First-principles data

HfSiC2 [P3m1], neutral Hf vacancy (site 2 of 4), 48-atom cell
functional: r2SCAN
mean outward shift of the defect site's first shell of neighbours: 0.102 Å
largest shift of a host atom: 0.147 Å

triclinic BaRh$_{2}$F$_{12}$ [#2], neutral F vacancy defect (site 5 of 6), 30-atom cell
functional: r2SCAN+D3(BJ)
mean outward shift of the defect site's first shell of neighbours: 0.104 Å
largest shift of a host atom: 0.351 Å

rhombohedral MgCdZn$_{4}$S$_{6}$ [#146], neutral S vacancy defect (next to 1 Cd, 1 Mg and 2 Zn), 48-atom cell
functional: r2SCAN
mean outward shift of the defect site's first shell of neighbours: -0.229 Å
largest shift of a host atom: 0.788 Å

tetragonal Pd$_{9}$ZnBi$_{2}$ [#123], neutral Zn antisite on the Bi site, 24-atom cell
functional: r2SCAN
mean outward shift of the defect site's first shell of neighbours: -0.060 Å
largest shift of a host atom: 0.135 Å

zincblende InSb [#216], neutral In vacancy defect, 32-atom cell
functional: r2SCAN
mean outward shift of the defect site's first shell of neighbours: -0.393 Å
largest shift of a host atom: 0.393 Å

monoclinic Sr$_{10}$Si$_{10}$O [#12], neutral Si vacancy defect (6-fold site), 42-atom cell
functional: r2SCAN
mean outward shift of the defect site's first shell of neighbours: -0.037 Å
largest shift of a host atom: 0.165 Å

trigonal Y$_{3}$AsTe$_{2}$ [#164], neutral As vacancy defect, 54-atom cell
functional: r2SCAN
mean outward shift of the defect site's first shell of neighbours: 0.013 Å
largest shift of a host atom: 0.028 Å

trigonal Mg$_{3}$MnN$_{3}$ [#147], neutral N vacancy defect, 42-atom cell
functional: PBEsol
mean outward shift of the defect site's first shell of neighbours: 0.034 Å
largest shift of a host atom: 0.104 Å